Simulation summary

GeSe(100)/SnS(100) by r2SCAN+rVV10 with HSE06 band edges → valence band offset ΔEv (positive if lower in SnS) -0.184 eV, conduction band offset ΔEc (positive if lower in SnS) -0.0806 eV
ZrS₃(001)/GaAs(110) by r2SCAN+rVV10 with HSE06 band edges → valence band offset ΔEv (positive if lower in GaAs) -1.23 eV, conduction band offset ΔEc (positive if lower in GaAs) -0.569 eV
monoclinic ZrO₂(110)/HfSiO₄(110) by r2SCAN+rVV10 with HSE06 band edges → valence band offset ΔEv (positive if lower in HfSiO₄) 0.917 eV, conduction band offset ΔEc (positive if lower in HfSiO₄) -1.17 eV
Ca₃BiN(110)/CsPbF₃(110) by r2SCAN+rVV10 with HSE06 band edges → valence band offset ΔEv (positive if lower in CsPbF₃) 3.11 eV, conduction band offset ΔEc (positive if lower in CsPbF₃) 1.05 eV
rhombohedral Al₂O₃(011̄2)/LiRhO₂(0001) by r2SCAN+rVV10 with HSE06 band edges → valence band offset ΔEv (positive if lower in LiRhO₂) -1.89 eV, conduction band offset ΔEc (positive if lower in LiRhO₂) 2.92 eV
SrO(100)/orthorhombic perovskite BaTiO₃(100) by r2SCAN+rVV10 with HSE06 band edges → valence band offset ΔEv (positive if lower in BaTiO₃) 0.221 eV, conduction band offset ΔEc (positive if lower in BaTiO₃) 1.48 eV
P-4m2 AlInP2(100) [zincblende (110)] on Pnma ScAlO3(100) by r2SCAN+rVV10 with HSE06 band edges → valence band offset ΔEv (positive if lower in ScAlO₃) 2.60 eV, conduction band offset ΔEc (positive if lower in ScAlO₃) -1.75 eV
NaCl(110)/KMgH₃(110), lattice match 3 by r2SCAN+rVV10 with HSE06 band edges → valence band offset ΔEv (positive if lower in KMgH₃) -2.75 eV, conduction band offset ΔEc (positive if lower in KMgH₃) 0.315 eV
MgSiN₂(010)/AlGaN₂(100) [wurtzite (11-20)], lattice match 3 by r2SCAN+rVV10 with HSE06 band edges → valence band offset ΔEv (positive if lower in AlGaN₂) -0.473 eV, conduction band offset ΔEc (positive if lower in AlGaN₂) 0.726 eV
Li₂S(111)/SrAl₄O₇(100) by r2SCAN+rVV10 with HSE06 band edges → valence band offset ΔEv (positive if lower in SrAl₄O₇) 1.86 eV, conduction band offset ΔEc (positive if lower in SrAl₄O₇) 0.595 eV
Pm-3m K3OI(100) on I4/mmm Ca4As2O(001) by r2SCAN+rVV10 with HSE06 band edges → valence band offset ΔEv (positive if lower in Ca₄As₂O) -1.72 eV, conduction band offset ΔEc (positive if lower in Ca₄As₂O) -1.22 eV
Cmcm Al2TiO5(010) on Pnma SrGd2O4(001) by r2SCAN+rVV10 with HSE06 band edges (remark: 4f levels left out) → valence band offset ΔEv (positive if lower in SrGd₂O₄) -0.784 eV, conduction band offset ΔEc (positive if lower in SrGd₂O₄) -1.15 eV